DFT results

InGa2Sn2 [P4/mbm] by r2SCAN -> V/N 23.8 A^3/atom
Th2Zn17-type Th2Co17 by r2SCAN -> V/N 12.9 A^3/atom
YScPd4Ga2 [P-6m2] by r2SCAN -> V/N 17.8 A^3/atom
Pb2MgSnS5 [Cmc21] by r2SCAN+rVV10 -> V/N 23.8 A^3/atom